DFT results

According to MACE-MPA-0 (machine-learned potential), Ti5CN4 (P-6m2, No. 187) (remark: without LO-TO splitting) has a top optical phonon of 572 cm⁻¹. At the WC level, CuNa4KO2Se (P4/mmm, No. 123) shows a mean electron mass of 0.55 electron masses. According to PBEsol, AgBGeO4 (I-4, No. 82) has an energy of formation of -1.6 eV per atom. According to r2SCAN, HfTe (P63mc, No. 186) (remark: doubtful: the k-mesh, or the interpolation on it, may be too coarse) has a density of states within about 0.2 eV of the Fermi level of 0.540 states/eV per atom and a mean Fermi velocity of 1.737 10⁵ m/s. According to PET-MAD-S 1.6 (machine-learned potential), ScZrN (P-6m2) (+1.5% biaxial strain in the (11-20) plane) has a volume of 16 Å³ per atom. According to MACE-MPA-0 (machine-learned potential), Ni5V (P-62m, No. 189) (remark: without LO-TO splitting) has a top optical phonon of 281 cm⁻¹. According to HISS, SrGeBr6 (Fm-3m) has a mean electron mass of 0.35 electron masses. At the PBEsol level, Cu4SrP2 (R-3m, No. 166) shows a bulk modulus of 101 GPa.